DFT results

1. Cs2Ge2TeSeS4 (P1): WC mean electron effective mass 0.91 electron masses
2. Ba2AgSi (R3m): LDA volume 36.0 Å³ per atom
3. Fr2MoCuI6 (Fm-3m), under 0.5 GPa: PBE0 (remark: not the ground state) net magnetic moment 0.30 μB per atom
4. LiGeSb (P6_3mc): PBEsol lowest optical phonon at the zone centre (negative if imaginary) 40.47 cm⁻¹
5. Ti3MoSi2 (Cmmm): PBEsol density of states within about 0.2 eV of the Fermi level 0.826 states/eV per atom, shear modulus (Hill average) 72.39 GPa, Young's modulus (Hill average) 189.8 GPa, Poisson's ratio (Hill average) 0.311, longitudinal speed of sound in a polycrystal 6.859 km/s, transverse speed of sound in a polycrystal 3.591 km/s
6. 4H-SiC (P6_3mc), +3% (10-10) biaxial strain, out-of-plane dimension fixed: WC calculated smallest direct gap 3.135 eV [experiment: unstrained SiC (cubic, F-43m): smallest direct gap = 6.0 eV (300 K)]
7. W2RuNi (P4/mmm): r2SCAN density of states within about 0.2 eV of the Fermi level 0.521 states/eV per atom, mean Fermi velocity 5.309 10⁵ m/s, Drude plasma energy (mean over directions) 5.850 eV, Drude plasma energy (in the basal plane) 5.974 eV, Drude plasma energy (along c) 5.593 eV, resistivity times mean free path, ρλ (mean over directions) 9.291 10⁻¹⁶ Ω m²
8. D019 WCo3 (P63/mmc), -3% uniaxial strain along [0001], other dimensions held: LDA+SOC net magnetic moment 0.04 μB per atom
9. CdBe4Te5 (I-4m2): r2SCAN calculated smallest direct gap 2.174 eV
10. Rb2Pt3Te4 (Fmmm): r2SCAN formation energy -0.71 eV per atom
11. CaCdH2O2F2 (Pm): HSE06 calculated band gap 5.02 eV
12. V2Rh3 (Immm), under 8 GPa: PBEsol density of states within about 0.2 eV of the Fermi level 1.037 states/eV per atom
13. CaMn2As2 (P-3m1), (0001)-plane biaxial strain: +3%: HSE06 (remark: not the ground state; doubtful) calculated band gap 0.31 eV
14. BaTaNbF6 (P312): PET-MAD-S 1.6 (machine-learned potential) transverse speed of sound in a polycrystal 2.108 km/s, elastic Debye temperature 284.9 K
15. Ta2Si (I4/mcm): optB88-vdW volume 16.2 Å³ per atom
16. ordered BeS0.5Se0.5 (P-4m2): GW (G0W0@HSE06) calculated band gap 4.16 eV